DFT results

formula, symmetry, system, functional, remark, result
NbPt2, I4/mmm, "(110) surface, 4.8 Å film", r2SCAN, -, electronic density of states near the Fermi level (within about 0.2 eV) 0.724 states/eV per atom
Y2HfN3, I4/mmm, "(110) surface, 9.5 Å film", HSE06, doubtful: it includes the strain energy of another functional's geometry, surface energy γ 1.10 J/m2
ZrGa2Al, I-4m2, -, MACE-MPA-0 (machine-learned potential), without LO-TO splitting, maximum zone-center phonon frequency (no LO-TO splitting) 266 1/cm
CoFeBaP₂, No. 119, "point defect V_Co⁰, cell size N_atoms = 25", PBEsol+DMFT, -, max. long-lived d moment (PM state) 0.202 Bohr magnetons; instantaneous d-shell moment (maximum over sites) 1.714 Bohr magnetons
HfZr₂SiO₈, No. 82, -, PBEsol, -, incompressibility 229 GPa
La₂Mg₂Sb₂N, No. 139, -, PBEsol, -, calculated band-gap energy 0.00 eV
Sr3Fe2O4Cl2, I4/mmm, "neutral H interstitial, 33-atom cell, from the pure elements", r2SCAN, -, formation energy 1.11 eV
Na3BrI2, Immm, "(010) surface, 9.4 Å film", HSE06, -, electron affinity 1.89 eV
Sr3Pd4Sb4, Pmmm, "neutral Sr-on-Sb antisite (3-fold site), 33-atom cell", HSE06, -, electronic density of states near the Fermi level (within about 0.4 eV) 0.215 states/eV per atom
MnHfO₄, No. 13, -, PBEsol, not the ground state, maximum site-projected spin moment 2.442 Bohr magnetons
Sr2Pt4GaAl3, P-4m2, -, rMS-RPBEl, -, electronic density of states near the Fermi level (within about 0.4 eV) 0.461 states/eV per atom
Rh₃FeSc₄, No. 139, -, PET-OMat-S (machine-learned potential), -, lowest q = 0 optical phonon frequency ν_opt (minus sign if imaginary) 132.5 1/cm